* BaSr2RuSb2O6 [P3m1, #156]: OFR2 (remark: doubtful: it includes the strain energy of another functional's geometry) ΔH_mix relative to Ba3RuSb2O6 (P-3m1) and Sr3RuSb2O6 (P-3m1) 1.537 meV atom⁻¹